Simulation summary

r2SCAN+U run on NiCo2Ti3(PO4)6 (R3) finished: nearest-neighbour bond length d(P–O) = 1.48 Å, nearest-neighbour bond length d(Ti–O) = 1.86 Å, nearest-neighbour bond length d(Ni–O) = 1.97 Å, nearest-neighbour bond length d(Co–O) = 2.11 Å